First-principles data

LAK on r²SCAN geometries predicts that an O atom (bonded to 1 In, 1 Ga and 1 Zn; 2.77 Å from the defect) at an O vacancy (charge 0; the missing O was bonded to 1 In, 1 Ga and 2 Zn; nearest metals Ga at 1.7 Å, In at 1.8 Å, Zn at 2.5 Å, Zn at 2.6 Å and Ga at 3.4 Å) in a-InGaZnO4 model prepared by cooling at 270 K/ps (remark: such values missed their lab check; a learned potential made the glass) has a quadrupole coupling C_Q of ¹⁷O of 5.05 MHz.